Simulation summary

With r2SCAN+rVV10, we obtain for a shorted capacitor of wurtzite Al0.67Sc0.33N (0001) between Mo(110) electrodes (8 cation planes thick, ordered alloy with zigzag chains of the rarer cation, bcc Mo strained to fit the film, abrupt single-domain model, with 1/3 N removed for each outermost cation at its top interface, polarized away from the top interface, at the interface that the polarization points toward) (remark: not checked against measurements) an area-normalised count of contacts from film scandium to electrode molybdenum of 15.7 per nm², a minimum distance between Sc in the film and Mo in the electrode of 2.78 Å and an avg. contact length, film Sc to electrode Mo of 3.43 Å.